First-principles data

With r²SCAN+rVV10, we obtain for the reaction Ti-O + NH3 → Ti-NH2 + H-O of one molecule with one Ti-O bond in a-TiSi$_{2}$O$_{6}$ (at one 1.79 Å bond picked as typical, with the attacked Ti bonded to 4 O, and the leaving O to 1 Si and 1 Ti at an angle of 129° to the bond, with the molecule beside it, before it reacts) (remark: a learned potential made the glass; other bonds change too) a Ti···O separation of the attacked centre and the leaving atom of 1.82 Å, a d(Ti–N) between the attacked atom and the N from the molecule of 3.96 Å, a r(N_mol···H_transferred) of 1.02 Å and an O(leaving)–H(transferred) distance of 3.68 Å.